{"compound": "RuAl", "space_group": "Pm-3m", "system": "interstitial C", "method": "r²SCAN", "relaxation volume in a 216-site supercell [Å3]": 8.8, "minimum interatomic distance between the defect atom and Al [Å]": 1.93, "Q_Bader(C), defect atom [e]": -1.61}
{"compound": "4H-SiC", "space_group": "P63mc", "system": "Te on C's site, 4H polytype, quasi-cubic (k) C site, charge +2, no free-carrier scattering, averaged over directions", "method": "r²SCAN + T-matrix and Boltzmann transport", "remark": "this method missed its lab check on dopants that give free carriers; the defect's scattering is probably a little low", "phononic thermal conductivity at 300 K with 1 × 10¹⁷ defects per cubic centimeter [W/(m K)]": 423, "κL at 300 K with 1 × 10¹⁸ defects/cm³ [W/(m K)]": 390, "lattice thermal conductivity at 300 K for a defect concentration of 1 × 10¹⁹ cm⁻³ [W/(m K)]": 295, "phononic thermal conductivity at 300 K with 1 × 10²⁰ defects per cubic centimeter [W/(m K)]": 140}